First-principles data

| crystal | symmetry | functional | result |
|---|---|---|---|
| Co$_2$FeGe$_2$ | Pmma | r²SCAN | 3d orbital population per Fe atom (occupied states) 6.7; occupied Fe 3d band center relative to the Fermi level -3.00 eV; 3d orbital population per Co atom (occupied states) 8.0; occupied Co 3d band center relative to the Fermi level -2.13 eV; 4s orbital population per Ge atom (occupied states) 1.5; occupied Ge 4s band center relative to the Fermi level -9.50 eV |
| RuHf$_3$ | Immm | r²SCAN | 5d orbital population per Hf atom (occupied states) 3.0; occupied Hf 5d band center relative to the Fermi level -2.12 eV; 4d orbital population per Ru atom (occupied states) 7.3; occupied Ru 4d band center relative to the Fermi level -2.81 eV |
| Y$_6$Si$_2$PTe$_3$ | C2/m | r2SCAN+rVV10 | stiffness coefficient c$_{11}$ 157 GPa; stiffness coefficient c$_{12}$ 23.6 GPa; stiffness coefficient c$_{13}$ 30.2 GPa; stiffness coefficient c$_{22}$ 131 GPa; stiffness coefficient c$_{23}$ 58.8 GPa; stiffness coefficient c$_{33}$ 124 GPa |
| Sn$_9$Ca$_2$Sr | P4/mmm | r²SCAN | imaginary part of the interband dielectric function at 0.5 eV 195; imaginary part of the interband dielectric function at 0.75 eV 132; imaginary part of the interband dielectric function at 1 eV 86; imaginary part of the interband dielectric function at 1.25 eV 47; imaginary part of the interband dielectric function at 1.5 eV 39; imaginary part of the interband dielectric function at 2 eV 18 |